## HCOOH on chlorinated monoclinic HfO2(-111) with 2.3 terminal and 6.9 bridging Cl per nm², coverage 0.76 × 10¹⁴ cm⁻², molecular state
ωB97M-V//r2SCAN+rVV10 results
remark: not checked against measurements
adsorption energy, defined as E(adsorbate/surface) − E(surface) − E(free adsorbate): -0.50 eV

## amorphous SiO2 slab bearing 4.1 OH per square nanometer of surface, band of the symmetric C-H stretch of CH2 bonded to two C (2 modes per cell) at the reacting site after the step O-H* + SiMe3(NC4H8) → O-SiMe2(NC4H8)* + CH4, cell area 1.5 nm²
r2SCAN+rVV10 results
remark: such values missed their lab check in r2SCAN+rVV10; one small patch, and a learned potential made the glass; the product may have lower forms
harmonic vibrational frequency (intensity-weighted average): 3027 cm-1
0→1 transition wavenumber (Morse oscillator estimate): 2899 cm-1
ω_harm (D in place of H): 2208 cm-1